DFT results

According to rev-vdW-DF2//r²SCAN+rVV10, MoO2Cl2 adsorbed on a full inhibitor layer of (dimethylamino)trimethylsilane (bound by SiMe3(NMe2) → SiC3H9* + C2H6N*; 0.7 per nm²) on dehydrated amorphous SiO2 with 1.4 free OH groups per nm² and strained, exposed Si atoms (1.45 nm² periodic slab model) (remark: not checked against measurements; one patch of a glass that a learned potential made; the slab has a lower form) has a ΔE_ads for the molecularly adsorbed state (negative = stable) of -0.75 eV.